Crystal; Symmetry; Theory; Bulk modulus [GPa]
CaBaPCl; R3m; r2SCAN; 33